Simulation summary

compound; system; theory; remark; result
unpassivated TiN(100) surface; reaction MoCl5 → MoCl4* + Cl* (dissociative adsorption), surface cell area 1.16 nm²; rev-vdW-DF2//r2SCAN+rVV10; "r2SCAN+rVV10 missed its lab check on barriers; its electronic state is in doubt"; "Ea from the adsorbed state 0.87 eV; transition state energy with respect to the isolated reactants -4.83 eV; reverse barrier height Eb,rev 1.14 eV"
ligand-exchange pathway from RhH(CO)4 + Al(CH3)3 to Rh(CH3)(CO)4 + AlH(CH3)2 in the gas phase; -; r2SCAN-D4//ωB97X-D3(BJ); not checked against measurements; enthalpy change of the reaction at 298 K 73.7 kJ/mol
the gas-phase dissociative electron attachment e⁻ + CoF4 → CoF3⁻ + F; -; ωB97M-V//ωB97X-D3(BJ); not checked against measurements; thermochemical threshold at 0 K -2.35 eV
Y in place of Hf at the 180° domain wall on (010) in polar orthorhombic (Pca21) Hf0.5Zr0.5O2; with the tetragonal pattern kept and the polar layers in register, cations ordered in planes that alternate along c, at +1% biaxial strain across the polar axis, charge -1, defect at (0, 0, 0) of the non-polar parent's cell, one defect per 53 Å² of wall, wall moving with oxygen staying in its cation tetrahedron; r2SCAN on r2SCAN+rVV10 geometries; "not checked against measurements; uncorrected for its images' field, which can attract the wall"; "overall migration barrier of the domain wall past the defect in the easier direction 0.286 eV; overall barrier to wall passage through the defect, higher-barrier direction 0.288 eV"